PBEsol gives CaMg₃O₂S₂ in C2 a direction-averaged hole mass mh (harmonic mean) of 2.275 m₀. PBEsol predicts that Mo₅Ti₃ in Amm2 has an average DOS within approximately ±0.2 eV of the Fermi level of 1.110 states/eV per atom, a G_Hill of 55.54 GPa, a Hill Young's modulus EH of 152.8 GPa, a Poisson's ratio (Hill) of 0.376, a speed of sound (longitudinal, polycrystalline) of 5.758 km s⁻¹ and a transverse sound velocity vt of the polycrystalline aggregate of 2.571 km s⁻¹. r²SCAN gives CaCdMg₂O₄ in Cmmm (ε_biax = +1.5% in the (001) plane) (remark: without LO-TO splitting) a highest Γ-point phonon frequency of 571 cm^-1. PBEsol predicts that Cd₅S₂SnTe₄ in Cm (in the SnGe₅S₂Te₄ lattice) has a minimum optical phonon frequency ω_min at the Γ point (imaginary modes negative) of 19.74 cm^-1. HSE06 gives BaInPtZn in R3m (uniaxially strained by +0.75% along [0001]) a V/N of 27.0 Å3/atom. PBEsol gives GaLaPdZn in R3m a bulk resistivity at room temperature of 57.0 uOhm cm. PET-OMAD-S (machine-learned potential) predicts that CsH₂I in Pmmn (ε_biax = +0.8% in the (001) plane) has an E(ε) − E(0) of 0.218 meV per atom and a mean biaxial stress (tension positive) of 0.145 GPa. DD-RSH-CAM predicts that HTeY in P6̄m2 has a calculated bandgap of 2.21 eV.